Calculations on Si substituting for one Ni atom at a depth of 4.3 Å in Al-terminated NiAl(100) with rev-vdW-DF2 yield a height of Si above the clean surface's top atoms of -4.10 Å, a displacement of Si from the lattice site of 0.21 Å, a distance from Si to the nearest Ni of 2.41 Å, a distance from Si to the nearest Al of 2.60 Å, a Bader charge of Si of -1.34 e and a largest displacement of a host atom of 0.32 Å.